First-principles data

ordered Na$_{0.75}$Li$_{0.25}$F in No. 221 by PBEsol → mixing energy relative to LiF and NaF in the Fm$\bar{3}$m structure 52.03 meV/atom
ordered Na$_{0.25}$Li$_{0.75}$F in No. 221 by PBEsol → mixing energy relative to LiF and NaF in the Fm$\bar{3}$m structure 68.36 meV/atom
ordered Na$_{0.625}$Li$_{0.375}$F in No. 139 by PBE+D3(BJ) (remark: doubtful: it includes the strain energy of another functional's geometry) → mixing energy relative to LiF and NaF in the Fm$\bar{3}$m structure 60.42 meV/atom